crystal; symmetry; case; method; remark; result; experiment
zinc-blende ZnS; -; -; PET-OMAD-S (machine-learned potential); -; bulk modulus B 76 GPa; bulk modulus 77 GPa (zincblende, low-temperature limit)
chalcopyrite magnesium germanium diarsenide; -; vanadium on the germanium site, 1 in every 8 substituted; DFT-r2SCAN; -; "unit-cell edge length a 5.946 Å; c-axis length 11.14 Å; ⟨d⟩ from the doped site to its 4 NNs 2.392 Å; volumetric strain based on volume per atom -0.120 %"; -
PdPtTi2; Cmmm; gold on the palladium site (Au_Pd), 1 in every 8 substituted; BEEF-vdW; -; density of states within about 0.4 eV of the Fermi energy 1.133 states/eV per atom; -
ordered Ga0.75Al0.25Se; P3m1; arsenic on the selenium site (As_Se) (site 5 of 8), 1 in every 24 substituted; r2SCAN+D3(BJ); -; substitutional energy 1.60 eV; -
La6Mg2Pt; P-62m; -; DFT-PBEsol; -; density of states within about 0.4 eV of the Fermi energy 1.204 states/eV per atom; -
AuFe3O; Cmcm; boron on the oxygen site (B_O), 1 in every 6 substituted; DFT-r2SCAN; -; "unit-cell edge length a 2.790 Å; lattice constant b 10.19 Å; c-axis length 8.761 Å; ⟨d⟩ from the doped site to its 6 NNs 2.031 Å; volumetric strain based on volume per atom -0.129 %"; -
MgSc4ZnO8; R3m; neutral Sc vacancy (6-fold site), 28-atom cell, from the pure elements; MS-B86bl; doubtful: it includes the strain energy of another functional's geometry; defect formation energy 12.29 eV; -
CV2; P-3m1; bismuth on the vanadium site (Bi_V), 1 in every 18 substituted; DFT-HSE06; -; density of states within about 0.4 eV of the Fermi energy 0.375 states/eV per atom; -
Au4Cu3; I4/mmm; -; EAM (force field); doubtful: it relaxed to a cell whose proportions differ from the given one's by over 8%; "shear modulus (VRH average) 35.47 GPa; modulus of elasticity (Hill average) 100.2 GPa; C11 233.4 GPa; C12 145.7 GPa; C13 184.0 GPa; C33 214.4 GPa"; -
Mo3V8; C2/m; -; rMS-RPBEl; -; density of states within about 0.4 eV of the Fermi energy 1.195 states/eV per atom; -
Na2Se4TaV; P-6m2; (11-20) face, slab thickness = 3.5 Å; DFT-r2SCAN; -; surface energy 0.57 J/m²; -
FePt3; P4/mmm; iridium on the platinum site (Ir_Pt) (site 2 of 2), 1 in every 24 substituted; SevenNet-0 (machine-learned potential); -; substitutional energy 0.32 eV; -